Computed values

[r2SCAN+SOC] Nb4Mo3Rh (Pmmm), W_{Nb} (next to 4 Mo and 4 Rh), 1/16 substitution: N(E) within ~0.4 eV of E_F = 0.646 states/eV per atom